{"formula": "ordered Ta0.5Nb0.5Mo", "sg": "Cmm2, no. 35", "case": "(010) face, 9.2 Å thin film", "xc": "HSE12", "work function Φ [eV]": 4.8}
{"formula": "CaTeMoO6", "sg": "P-42_1m, no. 113", "xc": "r2SCAN", "remark": "doubtful: it includes the strain energy of another functional's geometry", "E_f [eV atom⁻¹]": -2.2}